DFT results

Cs2TlMnCl6 [Fm-3m], (110) surface, 7.5 Å film by HSE06 => electron affinity χ 5.25 eV
Br2Li4NNa [R-3m], (11-20) surface, 7.6 Å thick film by HSE06 => calculated Eg 2.18 eV
TiIr6Rh [Fm-3m], Au substituting for Rh, 1 in 4 by PBEsol => substitution energy E_sub 1.65 eV
In3Ga4AlSb8 [Pm] by r2SCAN => calculated HOMO-LUMO energy gap ΔEHL 0.119 eV
Co2PtNi2, (001) film, about 8 Å thick ({110} on the underlying tetragonal axes), with Fe for the outermost Co by HSE06 => E_vac − EF 3.45 eV
Ag2BeS4Sn [I-42m], Sn-site Bi, site fraction 1/4 by r2SCAN (remark: doubtful) => substitution energy E_sub 1.30 eV
Al5As4In2P3 [R3m], P-site Te (next to 4 Al), site fraction 1/9 by HSE06 => calculated largest energy gap near the Fermi level 1.749 eV, calculated HOMO-LUMO energy gap ΔEHL 0.000 eV
AlCaGa2Mg, (100)-cut slab, ~11 Å thick, outermost Al replaced by In by PBEsol => electronic DOS in a window of about ±0.2 eV centered on the Fermi energy 0.438 states/eV per atom
Sc5RuPd4 [P4/mmm], (110) surface, 4.6 Å film by vdW-DF-C09 => calculated Eg 0.00 eV
Zr2Ti2VC5 [R-3m], neutral V vacancy, 40-atom cell by vdW-DF3-opt1 => electronic DOS in a window of about ±0.4 eV centered on the Fermi energy 0.289 states/eV per atom
Al10Cu4Ru [I4/mmm], neutral vacant Al site (site 2 of 3), 30-atom supercell by r2SCAN => electronic DOS in a window of about ±0.4 eV centered on the Fermi energy 0.372 states/eV per atom
ordered CsAg2Br0.5Cl2.5 [Amm2] by r2SCAN => mean separation ⟨d⟩ between chlorine and its 2 closest neighbors 2.576 Å